Calculated properties

Cl/Si(001)-(2×1), Cl-covered everywhere but the reaction site, reaction Cl* + H* → HCl(g) (recombinative desorption) at the two atoms of one dimer (Ge-Cl and Ge-H), 2.36 nm² cell by transition-state theory on HSE06-D3(BJ)//r²SCAN+rVV10 (remark: r2SCAN+rVV10 missed its lab check on barriers; the products lie above the transition state) => log₁₀ of the first-order rate constant for barrier crossing at 400 °C, in s⁻¹ 0.6, log₁₀ of the first-order rate constant for barrier crossing at 600 °C, in s⁻¹ 3.5, log₁₀ of the first-order rate constant for barrier crossing at 800 °C, in s⁻¹ 5.3, log₁₀ of the first-order rate constant for barrier crossing at 1000 °C, in s⁻¹ 6.6
silicon (100)-(2×1) with a single chlorine on each dimer atom, etch step (*Si)GeCl3 + *Si-Cl → *Si-*Si + GeCl4(g), where the two that stay were already bonded before the step (GeCl4 leaving, with a neighbour's Cl; once the site has reacted with 2 Cl2; Ge in place of the reacting Si atom), 1.18 nm² cell by transition-state theory on rev-vdW-DF2//r²SCAN+rVV10 (remark: r2SCAN+rVV10 missed its lab check on barriers; includes the strain of a crowded layer) => log10 of the rate coefficient in s⁻¹ for crossing the activation barrier from an intermediate, 25 °C 10.2, log10 of the rate coefficient in s⁻¹ for crossing the activation barrier from an intermediate, 250 °C 11.3, log10 of the rate coefficient in s⁻¹ for crossing the activation barrier from an intermediate, 600 °C 11.9
amorphous SiO₂ surface bearing 4.1 OH per square nanometre, etch step (*O)SiF3 + HF(g) + HF(g) → *OH + HF(g) + SiF4(g) (HF breaking the last Si-O back bond, with a second HF as the proton's relay; once the site has reacted with 1 HF), at a site where one Si atom starts bonded to F at 1.56, F at 1.57, F at 1.57, O at 1.59 Å, 1.45 nm² cell by transition-state theory on RPBE//r²SCAN+rVV10 (remark: r2SCAN+rVV10 missed its lab check on barriers; one patch of a glass that a learned potential made; one site of one small amorphous model; the surface is metastable, as it has a lower form) => log10 of the rate constant (s⁻¹) from the adsorbed state at 25 °C -13.4, log10 of the rate constant (s⁻¹) from the adsorbed state at 250 °C -2.6, log10 of the rate constant (s⁻¹) from the adsorbed state at 600 °C 3.2